## sapphire (aluminum oxide), Mg–Ge complex (Mg_Al–Ge_Al), charge -1, spin 1/2, about C3 symmetry, nucleus: Al with 6 O at 1.83 to 1.99 Å, 2.83 Å from the atom with the most spin, mean of 3 alike
HSE06 results
remark: this charge is never the stable one
quadrupole coupling eQVzz/h of ²⁷Al: 3.04 MHz
field-gradient asymmetry η: 0.33
net spin on the atom (in its Voronoi cell): -0.001 electrons
net p spin on the atom (in its PAW sphere): -0.001 electrons

## clean Nb(110), ordered monolayer of the carboxylic acid C13H26O2 (R-COOH → RCOO* + ½ H2, R = dodecyl), 3.72 molecules per nm², 2 per cell
BEEF-vdW on rev-vdW-DF2 geometries results
remark: this kind of calculation missed its lab check; such changes were mostly too negative; a carboxylate has bent over, and binds through its carbon too
change in work function on coating: -0.90 eV